## Ta2NbN3 in R32, +1.6% biaxial strain in the (10-10) plane, other dimensions held
DFT (PBEsol) results
energy relative to the unstrained cell: 14.72 meV/atom
mean in-plane stress, positive in tension: 13.48 GPa

## Mo2SeTe3, sheet, +1% uniaxial strain in its plane, at right angles to a shortest lattice vector, other dimensions held
Stillinger-Weber (force field) results
energy relative to the unstrained cell: 0.984 meV/atom
uniaxial stress, positive in tension: 0.882 N/m

## Mg14 Sb1 Sn1 in Amm2, -2.4% biaxial strain in the (001) plane, other dimensions held
DFT (PBEsol) results
remark: doubtful
energy relative to the unstrained cell: 9.037 meV/atom

## Se4 Sn1 V1, sheet, +1% uniaxial strain in its plane, at right angles to a shortest lattice vector, other dimensions held
SevenNet-l3i5 (machine-learned potential) results
energy relative to the unstrained cell: 0.569 meV/atom
uniaxial stress, positive in tension: 0.453 N/m

## beta-germanium nitride in P6$_{3}$/m, +0.5% biaxial strain in the (0001) plane
DFT (PBEsol) results
energy relative to the unstrained cell: 0.819 meV/atom
mean in-plane stress, positive in tension: 2.018 GPa

## Co3 Fe2 Ni1 in Cm, +0.75% biaxial strain in the (100) plane
SevenNet-0 (machine-learned potential) results
energy relative to the unstrained cell: 0.596 meV/atom
mean in-plane stress, positive in tension: 1.157 GPa

## Al3 C5 Zr3 in P6$_{3}$/mmc, +1% uniaxial strain along [0001]
SevenNet-l3i5 (machine-learned potential) results
energy relative to the unstrained cell: 1.017 meV/atom
uniaxial stress, positive in tension: 2.631 GPa

## rock salt cesium fluoride in Fm$\bar{3}$m, +2% biaxial strain in the (001) plane
DFT (PBEsol) results
energy relative to the unstrained cell: 3.124 meV/atom
mean in-plane stress, positive in tension: 0.932 GPa

## Cd1 O8 W2 Zn1 in P2, +1.6% uniaxial strain along [001], other dimensions held
CHGNet 0.3.0 (machine-learned potential) results
energy relative to the unstrained cell: 1.954 meV/atom
uniaxial stress, positive in tension: 3.116 GPa

## Ge7 Se1 Te6 in R3, -2.4% biaxial strain in the (0001) plane
DFT (PBEsol) results
energy relative to the unstrained cell: 9.450 meV/atom
mean in-plane stress, positive in tension: -2.495 GPa

## 10H-zinc sulfide, +1.6% biaxial strain in the (10-10) plane
PET-MAD-S 1.6 (machine-learned potential) results
energy relative to the unstrained cell: 4.274 meV/atom
mean in-plane stress, positive in tension: 2.127 GPa

## β-Si3N4 in P63/m, +3% uniaxial strain along [0001], other dimensions held
GFN1-xTB (tight binding) results
energy relative to the unstrained cell: 11.38 meV/atom
uniaxial stress, positive in tension: 10.48 GPa

## cesium monosilicide (CsSi) in I4$_{1}$/acd, +1.5% biaxial strain in the (100) plane
MACE-MPA-0 (machine-learned potential) results
energy relative to the unstrained cell: 1.343 meV/atom
mean in-plane stress, positive in tension: 0.357 GPa

## Ni1 Pt1 in R$\bar{3}$m, +2.4% uniaxial strain along [0001]
MACE-MPA-0 (machine-learned potential) results
energy relative to the unstrained cell: 6.253 meV/atom
uniaxial stress, positive in tension: 6.002 GPa

## Mo1 S4 W1, sheet, +3% uniaxial strain in its plane, at right angles to a shortest lattice vector
Stillinger-Weber (force field) results
energy relative to the unstrained cell: 8.391 meV/atom
uniaxial stress, positive in tension: 3.131 N/m

## Sn3SiGe4 in Cm, +1% biaxial strain in the (001) plane
GFN1-xTB (tight binding) results
energy relative to the unstrained cell: 1.407 meV/atom
mean in-plane stress, positive in tension: 0.827 GPa

## Hg1 Se2 Zn1 in P3m1, +2% biaxial strain in the (0001) plane
PET-MAD-S 1.6 (machine-learned potential) results
energy relative to the unstrained cell: 5.792 meV/atom
mean in-plane stress, positive in tension: 1.747 GPa

## S5 Se1 Sn2 Ti1 in P3m1, +0.75% uniaxial strain along [0001]
rev-vdW-DF2 results
energy relative to the unstrained cell: 0.027 meV/atom
uniaxial stress, positive in tension: 0.189 GPa

## Br3 Li6 N1 in I4/m, -1.5% uniaxial strain along [100]
CHGNet 0.3.0 (machine-learned potential) results
energy relative to the unstrained cell: 0.109 meV/atom
uniaxial stress, positive in tension: -0.185 GPa

## RuTe2 in Pa-3, +3% biaxial strain in the (001) plane
PET-OMat-S (machine-learned potential) results
energy relative to the unstrained cell: 30.51 meV/atom
mean in-plane stress, positive in tension: 6.829 GPa

## CsCl-type rubidium iodide, -1% biaxial strain in the (001) plane
RPBE results
energy relative to the unstrained cell: 0.741 meV/atom
mean in-plane stress, positive in tension: -0.233 GPa

## Al2 As1 P1 in R3m, -1.2% biaxial strain in the (0001) plane
PET-OMat-S+D3(BJ) (machine-learned potential) results
energy relative to the unstrained cell: 3.381 meV/atom
mean in-plane stress, positive in tension: -2.155 GPa

## Ga1 In3 Se4, sheet, +4% biaxial strain in its plane
PET-OMat-S (machine-learned potential) results
energy relative to the unstrained cell: 21.67 meV/atom
mean in-plane stress, positive in tension: 2.271 N/m

## In6 N1 P3 Sb2 in P3m1, -1.6% uniaxial strain along [1-100]
DFT (PBE) results
energy relative to the unstrained cell: 1.231 meV/atom
uniaxial stress, positive in tension: -0.891 GPa